* Nb$_2$ZrC$_2$ (Immm): r²SCAN+SOC cell volume per atom 14.2 Å^3/atom
* Ir$_3$Co$_2$Ti$_3$ (P$\bar{6}$2m): optB88-vdW electronic DOS in a window of about ±0.2 eV centered on the Fermi energy 0.892 states/eV per atom
* SnZnP$_2$ (P$\bar{4}$m2): GW (G₀W₀@HSE06) calculated E$_{gap}$ 1.50 eV; vs measured: SnZnP2 (I-42d): band gap 1.45 eV (298 K)
* AsSBr (P$\bar{1}$), pressure: 2 GPa: vdW-DF3-opt2 cell volume per atom 23.5 Å^3/atom